Calculated properties

A neutral magnesium vacancy (next to 4 S) in Mg$_2$Zn$_3$S$_4$Se (Cm) (30-atom simulation cell) was studied in PBEsol, where its average outward displacement of the defect's nearest neighbors equals -0.113 Å and its displacement d$_{max}$ of the most displaced host atom equals 0.146 Å.
A neutral arsenic vacancy (site 3 of 4) in In$_5$NAs$_4$ (Cm) (30-atom simulation cell) was studied in r²SCAN, where its average outward displacement of the defect's nearest neighbors equals -0.192 Å and its displacement d$_{max}$ of the most displaced host atom equals 0.397 Å.
A neutral vanadium vacancy in V$_2$HfSi (Fm$\bar{3}$m) (32-atom simulation cell) was studied in PBEsol (remark: doubtful), where its average outward displacement of the defect's nearest neighbors equals -0.088 Å and its displacement d$_{max}$ of the most displaced host atom equals 0.228 Å.
A neutral tellurium vacancy (site 9 of 9) in BiSbTe$_3$ (P1) (30-atom simulation cell) was studied in PBE+D3(BJ), where its average outward displacement of the defect's nearest neighbors equals -0.180 Å and its displacement d$_{max}$ of the most displaced host atom equals 0.392 Å.
A neutral zinc vacancy (site 3 of 6) in Zn$_6$S$_2$SeTe$_3$ (P3m1) (36-atom simulation cell) was studied in PBEsol, where its average outward displacement of the defect's nearest neighbors equals -0.064 Å and its displacement d$_{max}$ of the most displaced host atom equals 0.182 Å.
Within PBEsol, a neutral C vacancy (next to 1 Si and 3 Ta) in TaSiC2 (P63mc) (32-atom cell) is found to have an average outward displacement of the defect's nearest neighbors of -0.136 Å and a displacement d$_{max}$ of the most displaced host atom of 0.189 Å.
A neutral Se vacancy in HfSSe (P3m1) (27-atom cell) was studied in PBE+D3(BJ), where its average outward displacement of the defect's nearest neighbors equals 0.296 Å and its displacement d$_{max}$ of the most displaced host atom equals 0.296 Å.
Neutral nickel on the copper site in NiCuAl (P3m1) (27-atom simulation cell) was studied in PBEsol, where its average outward displacement of the defect's nearest neighbors equals -0.014 Å and its displacement d$_{max}$ of the most displaced host atom equals 0.029 Å.
Within LDA, a neutral Ge vacancy (site 2 of 3) in Ge7Si (R3) (32-atom cell) is found to have an average outward displacement of the defect's nearest neighbors of -0.421 Å and a displacement d$_{max}$ of the most displaced host atom of 0.964 Å.
Neutral niobium on the ruthenium site in L12 NbRu$_3$ (32-atom simulation cell) was studied in PBE, where its average outward displacement of the defect's nearest neighbors equals 0.052 Å and its displacement d$_{max}$ of the most displaced host atom equals 0.143 Å.
A neutral Si vacancy (site 5 of 5) in W4Ge3Si5 (Pm) (24-atom cell) was studied in PBEsol, where its average outward displacement of the defect's nearest neighbors equals -0.031 Å and its displacement d$_{max}$ of the most displaced host atom equals 0.179 Å.
Within PBE, a neutral indium vacancy (site 3 of 3) in In$_3$AlAs$_4$ (R3m) (32-atom simulation cell) is found to have an average outward displacement of the defect's nearest neighbors of -0.310 Å and a displacement d$_{max}$ of the most displaced host atom of 0.349 Å.